DFT results

AgIn (Pnma) was studied in r²SCAN, where its mean atomic volume equals 21 Å3/atom.